First-principles data

## ordered BeSn0.5Ge0.5P2 (space group I-4)
r2SCAN results
formation enthalpy: -0.31 eV/atom

## zirconium(IV) molybdate (space group C2/m), Mo-on-Zr antisite defect (Mo_Zr)
r2SCAN+rVV10, against HSE06's band edges results
donor ionization energy: 1.38 eV
acceptor CTL w.r.t. VBM: 3.31 eV
deepest defect energy level (above the VBM or below the CBM, whichever is closer): 1.74 eV